r2SCAN+rVV10 gives a ZrSe<sub>3</sub>/GaS heterobilayer an interlayer adhesion energy of 14.37 meV Å⁻², a d<sub>int</sub> of 3.509 Å and an interface dipole barrier of 0.015 eV. r2SCAN+rVV10 predicts that a Mo<sub>x</sub>W<sub>1−x</sub>Te<sub>2</sub> (x = 0.75)/GaS heterobilayer has an interlayer adhesion energy of 14.45 meV Å⁻², a d<sub>int</sub> of 3.726 Å and an interface dipole barrier of 0.041 eV.